hybrid DFT (HSE06) run on theta-aluminum oxide, Al vacancy next to Al-site Hf, charge +1, spin 3/2, on the Al site with 4 O at a mean 1.77 Å and the Al site with 4 O at a mean 1.77 Å, about Cs symmetry, nucleus: O with 3 Al at 1.77 to 1.97 Å, 3.81 Å from the atom with the most spin (remark: the ground state is unsure) finished: oxygen-17 hyperfine interaction tensor eigenvalue closest to zero = -4.43 MHz, oxygen-17 hyperfine interaction tensor eigenvalue with the middle absolute value = -4.57 MHz, ¹⁷O principal hyperfine coupling constant (largest in magnitude) = -40.9 MHz, core-polarisation term of the isotropic ¹⁷O HFCC = 10.1 MHz
HSE06+D3(BJ)//r²SCAN+rVV10 run on supported Ru6 cluster on SiO2(101) in the α-cristobalite phase (NH2 density 4.9 nm⁻²), unreacted with the surface (remark: the same calculation in r2SCAN+rVV10 missed its lab check; an atom lies within the surface; may include a change of the surface itself; the two forms lie at unlike depths, so it's no preference of shape; the program warned about an electronic state; the flat form may be barely stable, or a saddle; the surface is metastable, as it has a lower form; the flat form isn't level) finished: total energy difference, heaped or upright configuration minus flat-lying configuration = -4.23 eV
HSE06 on r²SCAN geometries run on amorphous phase of In-Ga-Zn-O with 1:2:1 cation stoichiometry, Ga atom (bonded to 5 O; 3.93 Å from the defect) at an O vacancy (charge +2; the missing O was bonded to 2 In, 1 Ga and 1 Zn; nearest metals Ga at 2.1 Å, In at 2.3 Å, Zn at 2.6 Å, In at 3.1 Å and Zn at 3.3 Å) (remark: such values missed their lab check; a learned potential made the glass) finished: gallium-71 quadrupolar coupling C_Q = -28.9 MHz
transition-state theory on r²SCAN+rVV10 run on Si46N32C26H28 model of a-SiCN:H at 21 at% H, reaction Si-C + H2 → Si-H + H-C of one molecule with one Si-C bond, for a single site chosen for its low-energy transition state, bond length 2.03 Å, the Si under attack bound to 2 N and 2 C and the departing C to 4 Si, Si–C–Si angles to the bond 112°, 121° and 131° (remark: not checked against measurements; the glass is a bond-switching model; other bonds change too; this glass's gap and easiest reactions may be those of defects; may be several orders of magnitude too high; no tunnelling or back reaction) finished: log₁₀ of the elementary-step rate constant in s⁻¹ once the molecule has reached the bond, at 25 °C = -10.1, log10 of the rate in s⁻¹, normalized per bond, at the equilibrium gas loading for 1 bar and 25 °C = -17.6